Calculated properties

| crystal | space group | system | theory | remark | result |
|---|---|---|---|---|---|
| K2Ti2O5 | C2/m | N-on-O substitution (next to 1 Ti), 1 out of 20 | RS-DDH | - | calculated HOMO-LUMO gap 3.559 eV; total spin magnetic moment of the cell 1 μB; maximum site-projected spin moment 0.572 μB |
| SrMg11Pt | C2/m | - | HSEsol | - | average DOS within approximately ±0.4 eV of the Fermi level 0.427 states/eV per atom |
| Hf2TiRh3 | P4/mmm | (101) surface, 8.8 Å film | HSE06 | doubtful: it includes the strain energy of another functional's geometry | surface energy 2.15 J/m2 |
| HfCo2Al | Fm-3m | neutral Co-on-Al antisite, 32-atom cell, from the pure elements | GGA-PBEsol | - | formation enthalpy 2.27 eV |
| inverse perovskite Ba3PbO | Pm-3m | - | r²SCAN | - | aggregate compressional wave velocity VP 3.429 km s⁻¹; aggregate shear-wave velocity VS 2.063 km s⁻¹; elastic-constant Debye temperature TD 211.6 K |
| CaMnF6 | P312 | neutral Mn self-interstitial, 24-site supercell | WC | - | calculated HOMO-LUMO gap 0.000 eV |
| Fe3Pt | R-3m | - | PBEsol+DMFT | - | maximum PM-phase persistent d-shell moment 2.443 μB; largest unscreened (instantaneous) d-shell local moment 2.712 μB |
| MgBeCd4Zn2Te8 | Cm | - | HSE06 | - | average electron effective mass 0.13 m0 |
| Mg3Cd2ZnTe6 | P-4m2 | Bi-on-Te substitution (site 2 of 3), 1 out of 24 | SCAN+rVV10 | doubtful | calculated widest band gap in the vicinity of the Fermi level 1.163 eV |
| V4WIr5(110) surface | P4/mmm | 7.7 Å thick film | GGA-PBEsol | - | calculated electronic band gap 0.00 eV |
| In4GaTe3Se2(11-20) surface | R-3m | 4.2 Å thick film | r²SCAN | - | work function φ 4.71 eV |
| Cd2Zn4S3Se3 | Pmm2 | Bi substituting for Se (site 2 of 3), 1 in 6 | r²SCAN | - | unit cell dimension a 3.994 Å; lattice constant b 4.012 Å; lattice constant c 17.67 Å; average distance from the dopant site to its 4 nearest neighbors 2.647 Å; relative change in volume per atom 2.642 % |
| InGa3Al2N6(10-10) surface | P31m | 14.5 Å thick film | N12-SX | - | calculated smallest direct gap 3.342 eV |
| W4Rh5Zn(101) surface | P4/mmm | 8.2 Å thick film | r2SCAN+SOC | - | work function φ 4.30 eV |
| D019 Ti3Sn | P63/mmc | As substituting for Sn, 1 in 6 | PET-OMAD-S (machine-learned potential) | - | substitution energy -0.59 eV |
| Mg3BN3 | P4/mmm | Ni-on-B substitution, 1 out of 4 | TASK | - | total spin magnetic moment of the cell 3.008 μB; maximum site-projected spin moment 1.138 μB |